Q: What does r2SCAN meta-GGA give for Ga<sub>4</sub>NiRu<sub>2</sub>Sc in R-3m, no. 166?
A: The mean Bader basin volume (Sc) is 11.1 Å³, the mean Bader basin volume (Ni) is 11.9 Å³, the mean Bader basin volume (Ru) is 19.2 Å³ and the mean Bader basin volume (Ga) is 13.8 Å³.

Task: estimate the r2SCAN meta-GGA result for Cu<sub>2</sub>GeS<sub>2</sub>Se<sub>2</sub>Zn in Pmn2<sub>1</sub>, no. 31.
Answer: mean Bader basin volume (Cu) 14.4 Å³, mean Bader basin volume (Zn) 13.8 Å³, mean Bader basin volume (Ge) 14.7 Å³, mean Bader basin volume (Se) 27.7 Å³ and mean Bader basin volume (S) 24.0 Å³

Q: What does r2SCAN+rVV10 give for AuBrCsRb in R3m, no. 160?
A: The mean Bader basin volume (Cs) is 40.1 Å³, the mean Bader basin volume (Rb) is 29.8 Å³, the mean Bader basin volume (Au) is 51.9 Å³ and the mean Bader basin volume (Br) is 48.4 Å³.

Task: estimate the r2SCAN meta-GGA result for LaSc2Ag2 in P4/mbm.
Answer: mean Bader basin volume (La) 29.8 Å³, mean Bader basin volume (Sc) 14.6 Å³ and mean Bader basin volume (Ag) 30.5 Å³

Q: What does r2SCAN meta-GGA give for PPd<sub>5</sub>Tl in P4/mmm, no. 123?
A: The mean Bader basin volume (Pd) is 16.2 Å³, the mean Bader basin volume (Tl) is 17.6 Å³ and the mean Bader basin volume (P) is 12.5 Å³.

Q: What does r2SCAN meta-GGA give for RhScZn in Cmcm, no. 63?
A: The mean Bader basin volume (Sc) is 11.2 Å³, the mean Bader basin volume (Rh) is 23.4 Å³ and the mean Bader basin volume (Zn) is 15.0 Å³.

Q: What does r2SCAN meta-GGA give for Au<sub>4</sub>BaIn<sub>3</sub> in P4/mmm, no. 123?
A: The mean Bader basin volume (Ba) is 27.3 Å³, the mean Bader basin volume (Au) is 27.5 Å³ and the mean Bader basin volume (In) is 21.8 Å³.

Task: estimate the r2SCAN meta-GGA result for PtSnS in P213.
Answer: mean Bader basin volume (Pt) 20.9 Å³, mean Bader basin volume (Sn) 18.1 Å³ and mean Bader basin volume (S) 19.5 Å³

Task: estimate the r2SCAN meta-GGA result for Ba3Zr2O6 in I4/mmm.
Answer: mean Bader basin volume (Ba) 24.6 Å³, mean Bader basin volume (Zr) 15.0 Å³ and mean Bader basin volume (O) 14.8 Å³

Q: What does r2SCAN meta-GGA give for Sc4Mg3In2 in P-3m1?
A: The mean Bader basin volume (Sc) is 17.3 Å³, the mean Bader basin volume (Mg) is 13.4 Å³ and the mean Bader basin volume (In) is 45.2 Å³.

Task: estimate the r2SCAN meta-GGA result for Al<sub>3</sub>Hf<sub>2</sub>Rh in P6<sub>3</sub>/mmc, no. 194.
Answer: mean Bader basin volume (Hf) 16.2 Å³, mean Bader basin volume (Rh) 29.4 Å³ and mean Bader basin volume (Al) 12.7 Å³

Q: What does r2SCAN meta-GGA give for Ba<sub>5</sub>Ge<sub>4</sub> in C2/m, no. 12?
A: The mean Bader basin volume (Ba) is 31.8 Å³ and the mean Bader basin volume (Ge) is 38.6 Å³.

Task: estimate the r2SCAN+U result for Cs2InV2F7 in I4/mmm.
Answer: mean Bader basin volume (Cs) 32.8 Å³, mean Bader basin volume (In) 24.5 Å³, mean Bader basin volume (V) 10.2 Å³ and mean Bader basin volume (F) 13.9 Å³

Task: estimate the r2SCAN meta-GGA result for PtSiY<sub>2</sub> in Amm2, no. 38.
Answer: mean Bader basin volume (Y) 15.9 Å³, mean Bader basin volume (Pt) 30.9 Å³ and mean Bader basin volume (Si) 26.6 Å³

Q: What does r2SCAN meta-GGA give for AuPd<sub>2</sub>Sc<sub>2</sub> in C2/c, no. 15?
A: The mean Bader basin volume (Sc) is 11.0 Å³, the mean Bader basin volume (Pd) is 21.6 Å³ and the mean Bader basin volume (Au) is 24.6 Å³.

Task: estimate the r2SCAN meta-GGA result for C<sub>3</sub>O<sub>9</sub>Rb<sub>2</sub>Sr<sub>2</sub> in I2<sub>1</sub>3, no. 199.
Answer: mean Bader basin volume (Rb) 25.2 Å³, mean Bader basin volume (Sr) 16.9 Å³, mean Bader basin volume (C) 3.1 Å³ and mean Bader basin volume (O) 16.0 Å³

Task: estimate the r2SCAN meta-GGA result for Cu<sub>3</sub>In<sub>3</sub>Sr in Pmmn, no. 59.
Answer: mean Bader basin volume (Sr) 19.2 Å³, mean Bader basin volume (Cu) 17.9 Å³ and mean Bader basin volume (In) 23.1 Å³

Q: What does r2SCAN meta-GGA give for Al<sub>6</sub>PdRh<sub>5</sub> in Immm, no. 71?
A: The mean Bader basin volume (Rh) is 21.8 Å³, the mean Bader basin volume (Pd) is 20.3 Å³ and the mean Bader basin volume (Al) is 5.2 Å³.

Task: estimate the r2SCAN+rVV10 result for C<sub>16</sub>H<sub>11</sub>NO<sub>2</sub> in P-1, no. 2.
Answer: mean Bader basin volume (C) 10.3 Å³, mean Bader basin volume (H) 5.8 Å³, mean Bader basin volume (O) 16.3 Å³ and mean Bader basin volume (N) 14.4 Å³

Q: What does r2SCAN meta-GGA give for AsCu<sub>5</sub>Sn in P4/mmm, no. 123?
A: The mean Bader basin volume (Cu) is 13.0 Å³, the mean Bader basin volume (Sn) is 18.8 Å³ and the mean Bader basin volume (As) is 18.0 Å³.

Q: What does r2SCAN meta-GGA give for Ba<sub>3</sub>N<sub>6</sub>PuTh<sub>2</sub> in C2/m, no. 12?
A: The mean Bader basin volume (Ba) is 24.7 Å³, the mean Bader basin volume (Th) is 19.6 Å³, the mean Bader basin volume (Pu) is 17.7 Å³ and the mean Bader basin volume (N) is 16.7 Å³.

Q: What does r2SCAN meta-GGA give for Ti4WZn3 in P4/mmm?
A: The mean Bader basin volume (Ti) is 11.5 Å³, the mean Bader basin volume (W) is 22.4 Å³ and the mean Bader basin volume (Zn) is 18.8 Å³.

Q: What does r2SCAN meta-GGA give for Sc6SbS4 in Cmcm?
A: The mean Bader basin volume (Sc) is 12.4 Å³, the mean Bader basin volume (Sb) is 39.0 Å³ and the mean Bader basin volume (S) is 24.9 Å³.

Task: estimate the r2SCAN meta-GGA result for HfRh5Al4 in P4/mmm.
Answer: mean Bader basin volume (Hf) 13.0 Å³, mean Bader basin volume (Rh) 21.2 Å³ and mean Bader basin volume (Al) 5.1 Å³